Na2LiSc6Nb3N12 in Fmm2
functional: DFT-HSE06
average bond length from Na to its 6 closest atoms: 2.340 Å